crystal, symmetry, case, functional, ⟨mh*⟩ (HSE06) [m_e]
trigonal ScAlCO, P3m1, carriers: holes, "HSE06 with spin-orbit coupling where it matters, averaged at 300 K, over all directions", 0.80
hexagonal PaNb3O10, P6/mmm, -, "HSE06 with spin-orbit coupling where it matters, averaged at 300 K, over all directions", 2.31